DFT results

Calculations on MnO [Cmc21] with DFT-HSE06 yield a unit cell dimension a of 3.407 Å, a unit cell dimension b of 5.725 Å, a c of 5.410 Å, a density ρ of 4.466 g/cm3, a mean distance to the closest neighbouring atom of 2.045 Å and a minimum distance from Mn to its nearest neighbors of 2.045 Å. As measured, MnO (manganosite, Fm-3m) has a density of 5.4 g/cm³.
With DFT-r2SCAN, we obtain for tetragonal Si5C [I-4m2] (+1.5% biaxial strain in the (001) plane) a unit cell dimension a of 3.632 Å, a c of 15.26 Å, a density ρ of 2.514 g/cm3, a mean distance to the closest neighbouring atom of 2.183 Å, a minimum distance from Si to its nearest neighbors of 2.070 Å and a maximum distance from Si to its first-shell neighbors of 2.304 Å.
Calculations on trigonal Zr3S5Te [P3m1] (-1.5% uniaxial strain along [11-20]) with r2SCAN+D3(BJ) yield a unit cell dimension a of 3.710 Å, a c of 18.13 Å, a density ρ of 4.355 g/cm3, a mean distance to the closest neighbouring atom of 2.591 Å, a minimum distance from Te to its nearest neighbors of 2.891 Å and a maximum distance from Te to its first-shell neighbors of 2.905 Å.
With DFT-r2SCAN, we obtain for orthorhombic IrAsTe [Pmn21] (-2% biaxial strain in the (100) plane) a unit cell dimension a of 3.994 Å, a unit cell dimension b of 4.965 Å, a c of 6.086 Å, a density ρ of 10.86 g/cm3, a mean distance to the closest neighbouring atom of 2.491 Å and a minimum distance from As to its nearest neighbors of 2.446 Å. Experiment gives unstrained IrAsTe (pyrite type, Pa-3) a density of 11.19 g/cm³ (298 K, X-ray density).
Calculations on tetragonal BaRuIrGe2 [I-4m2] with DFT-r2SCAN yield a unit cell dimension a of 4.295 Å, a c of 11.41 Å, a density ρ of 9.090 g/cm3 and a mean distance to the closest neighbouring atom of 2.646 Å.
With DFT-r2SCAN, we obtain for HfZrO4 [P-4m2] (at 5 GPa) a unit cell dimension a of 3.559 Å, a c of 5.138 Å, a density ρ of 8.512 g/cm3, a mean distance to the closest neighbouring atom of 2.062 Å, a minimum distance from Zr to its nearest neighbors of 2.069 Å and a maximum distance from Zr to its first-shell neighbors of 2.069 Å.
With DFT-r2SCAN, we obtain for orthorhombic Mg3ZnO4 [Cmmm] (at 8 GPa) a unit cell dimension a of 5.877 Å, a unit cell dimension b of 8.315 Å, a c of 2.943 Å, a density ρ of 4.672 g/cm3, a mean distance to the closest neighbouring atom of 2.066 Å and a minimum distance from O to its nearest neighbors of 2.053 Å.
With DFT-r2SCAN, we obtain for HfIrCu [Cmcm] (-1.5% biaxial strain in the (010) plane) a unit cell dimension a of 4.128 Å, a unit cell dimension b of 9.257 Å, a c of 4.981 Å, a density ρ of 15.15 g/cm3, a mean distance to the closest neighbouring atom of 2.591 Å and a minimum distance from Hf to its nearest neighbors of 2.700 Å.